With r²SCAN on HSE06 geometries, we obtain for a Sn-on-P substitution in 3C-GaP (charge 0, spin 1/2, about C1 symmetry, nucleus: P with 4 Ga at 2.35 to 2.37 Å, 3.84 Å from the atom with the most spin) (remark: the isotropic part lacks core polarization) an A<sub>iso</sub>(³¹P) of 43.1 MHz and a ³¹P anisotropic hyperfine coupling constant b (A∥ = a + 2b) of 16.8 MHz.